Computed values

Task: estimate the HSEsol result for orthorhombic Hg₃Au₄ (Immm, no. 71).
Answer: computed band gap 0.00 eV

Task: estimate the PBEsol result for cubic CoRb₃H₆ (Fm-3m, no. 225).
Answer: CBM effective mass 0.69 m_0

Task: estimate the HSE06 result for tetragonal InCd₂LiSe₄ (I-42m, no. 121).
Answer: computed band gap 2.10 eV

Task: estimate the AM05 result for monoclinic TaCa₃O₆ (C2/m, no. 12).
Answer: average DOS within approximately ±0.2 eV of the Fermi level 0.945 states/eV per atom

Task: estimate the HSE06 result for tetragonal Pt₅ScP (P4/mmm, no. 123).
Answer: second-order elastic constant C33 385.4 GPa, second-order elastic constant C44 57.19 GPa, Poisson's ratio (Voigt–Reuss–Hill average) 0.341, v_L (polycrystal) 4.570 km s⁻¹, isotropic aggregate V_S 2.243 km s⁻¹ and Debye temperature from elastic wave velocities 301.4 K

Q: What does PBEsol give for tetragonal ordered LaAs₀.₈Sb₀.₂ (I4/mmm, no. 139) (+0.75% biaxial strain in the (001) plane)?
A: The average DOS within approximately ±0.2 eV of the Fermi level is 0.100 states/eV per atom, the E_strain is 1.735 meV atom⁻¹ and the mean biaxial stress (tension positive) is 1.270 GPa.

Q: What does r2SCAN give for Li2AgF3 (P-3m1) (at 1.5 GPa)?
A: The photon energy at which the absorption coefficient reaches 10 μm⁻¹ is 4.319 eV, the reflectance (589 nm) is 7.233 %, the 589 nm refractive index is 1.736, the k at 589 nm is 0.000, the 193 nm refractive index is 1.611 and the k at 193 nm is 0.677.

Q: What does HSE06 give for monoclinic Co₃Fe₂Ge (C2/m, no. 12)?
A: The net magnetic moment μ is 1.95 μB per atom.

Q: What does PET-OMAD-S (machine-learned potential) give for Cs4InCuAs2 (C2/m)?
A: The mean atomic volume is 34.7 Å^3/atom.

Q: What does PBEsol give for rhombohedral V₂TaN₃ (R32, no. 155)?
A: The mean atomic volume is 9.2 Å^3/atom.

Q: What does PBEsol give for orthorhombic Ru₅Cu₃Ni (Imm2, no. 44)?
A: The mean atomic volume is 12.4 Å^3/atom.

Q: What does PET-OMat-S (machine-learned potential) give for tetragonal FeSc₄ (I4/m, no. 87)?
A: The E_f is -0.06 eV/atom.

Q: What does r2SCAN give for orthorhombic ordered Ga₀.₂Al₀.₈As₀.₂Sb₀.₈ (Imm2, no. 44) (at 3 GPa)?
A: The directionally averaged hole effective mass (harmonic mean) is 0.202 m_0.

Q: What does PET-OMat-S (machine-learned potential) give for cubic AgNiAs (F-43m, no. 216)?
A: The softest optical mode frequency at q = 0 (negative if unstable) is 135.8 cm^-1.

Q: What does MACE-MPA-0 (machine-learned potential) give for orthorhombic Nb₂SrO₆ (Pbcn, no. 60) (remark: without LO-TO splitting)?
A: The maximum zone-center phonon frequency (no LO-TO splitting) is 863 cm^-1.

Q: What does DD-r2SCANH give for trigonal InCdCsCl₆ (P312, no. 149)?
A: The computed lowest direct bandgap is 7.078 eV.

Q: What does M11 give for monoclinic Ge₂Te₅ (C2/m, no. 12) (remark: doubtful)?
A: The computed band gap is 3.77 eV.

Q: What does r2SCAN give for monoclinic ordered TiRhMg₀.₅Zn₀.₅ (C2/m, no. 12)?
A: The mean atomic volume is 15.5 Å^3/atom.

Task: estimate the AM05 result for PbZn4Se2Te3 (I-4m2).
Answer: computed band gap 0.91 eV

Q: What does PET-MAD-S 1.6 (machine-learned potential) give for orthorhombic Cu₂La₂O₅ (Pbam, no. 55) (+1.6% biaxial strain in the (100) plane, other dimensions held)?
A: The E_strain is 5.284 meV atom⁻¹ and the mean biaxial stress (tension positive) is 4.160 GPa.

Task: estimate the HSE06 result for Cs2AgBr7 (I4/mmm).
Answer: E_f -0.93 eV/atom

Q: What does GLLB-SC give for trigonal Zn₂BePbS₄ (P3m1, no. 156) (on the lattice of PbBeZn2Se4)?
A: The CBM effective mass is 1.30 m_0.

Task: estimate the HLE17 result for hexagonal PtCaO₃ (P6₃mc, no. 186).
Answer: directionally averaged hole effective mass (harmonic mean) 2.228 m_0

Task: estimate the LDA result for trigonal Ni₂RuV₂Si₄ (P3m1, no. 156).
Answer: mean atomic volume 13.7 Å^3/atom